First-principles data

When a SrPd$_{5}$(10$\bar{1}$0) (P6/mmm)/ZnAl$_{2}$Se$_{4}$(100) (I$\bar{4}$) stack is calculated with r2SCAN+rVV10 (remark: this method failed a lab check: work of separation), the W$_{sep}$ is 1.63 J m⁻². When Ag(111) on Si-ended CoSi(111) (FeSi structure) is calculated with r2SCAN+rVV10, the W$_{sep}$ is 2.42 J m⁻², the work of adhesion (lesser of the work of separation and twice the metal surface energy) is 2.42 J m⁻², the Young's contact angle is 18 deg and the interfacial distance is 1.58 angstrom. When a TaC(100) (Fm$\bar{3}$m)/CdCN$_{2}$(11$\bar{2}$0) (R$\bar{3}$m) stack is calculated with r2SCAN+rVV10 (remark: this method failed a lab check: work of separation), the W$_{sep}$ is 1.10 J m⁻². We ran r2SCAN+rVV10 on an AlInP$_{2}$(100) (P$\bar{4}$m2) [zincblende (110)]/ZnSe(110) (F$\bar{4}$3m) stack and found that its W$_{sep}$ is 1.66 J m⁻², its shortest interatomic distance across the interface is 2.31 angstrom and its interface dipole (ID) is 0.13 eV.